- BaSb3 (C2/m): r2SCAN+rVV10 ρ 6.00 g/cm^3, ΔE vs. competing phases -18 meV atom⁻¹, atomization energy per atom 3.35 eV per atom, DOS at EF 0.12 per eV per atom
- BaGa2SiS6 (No. 1): r2SCAN+rVV10 ρ 3.64 g/cm^3, ΔE vs. competing phases -18 meV atom⁻¹, atomization energy per atom 4.40 eV per atom; vs experiment: BaGa2SiS6 (trigonal, R3): density = 3.622 g/cm³ (calculated from lattice parameters, X-ray)
- GeAs4S8 (No. 216): r2SCAN+rVV10 ρ 3.61 g/cm^3, ΔE vs. competing phases 75 meV atom⁻¹, atomization energy per atom 3.28 eV per atom
- Sc5AsSe4 (No. 166): r2SCAN ρ 5.01 g/cm^3, atomization energy per atom 5.10 eV per atom, DOS at EF 0.529 per eV per atom
- CaGaGe (No. 194): r2SCAN+rVV10 ρ 4.64 g/cm^3, ΔE vs. competing phases -26 meV atom⁻¹, atomization energy per atom 3.73 eV per atom, DOS at EF 0.24 per eV per atom
- LuWO4 (P2/c): r2SCAN+U ρ 9.93 g/cm^3, ΔE vs. competing phases 9 meV atom⁻¹
- Fe3Co4Ge (No. 123): r2SCAN ρ 8.56 g/cm^3, ΔE vs. competing phases 6 meV atom⁻¹, atomization energy per atom 4.80 eV per atom, DOS at EF 0.24 per eV per atom
- Zr2TiSnO8 (No. 3): r2SCAN ρ 5.60 g/cm^3, ΔE vs. competing phases 52 meV atom⁻¹, atomization energy per atom 6.62 eV per atom
- LuCu2Ga (No. 194): r2SCAN ρ 9.52 g/cm^3, ΔE vs. competing phases 36 meV atom⁻¹, atomization energy per atom 4.12 eV per atom, DOS at EF 0.49 per eV per atom
- Tb18Os35InSi36 (No. 5): r2SCAN ρ 11.71 g/cm^3, ΔE vs. competing phases 15 meV atom⁻¹, DOS at EF 0.48 per eV per atom
- PrY3In4(AsO4)8 (No. 121): B3LYP ρ 5.19 g/cm^3, ΔE vs. competing phases 51 meV atom⁻¹
- strontium pernitride (No. 139): r2SCAN ρ 4.15 g/cm^3, ΔE vs. competing phases -185 meV atom⁻¹, atomization energy per atom 4.45 eV per atom, DOS at EF 0.04 per eV per atom